Formula	System	Theory	Remark	Shift in adsorption energy vs. the clean surface (positive if weaker) [eV]
HCO on Ru(10-15) precovered with 1.8 ethylbenzene molecules per nm²	1.69 nm² cell, PhEt: ethylbenzene	r2SCAN+rVV10//rev-vdW-DF2	the same calculation in rev-vdW-DF2 missed its lab check on clean surfaces; the clean surface's cell may differ in width	0.29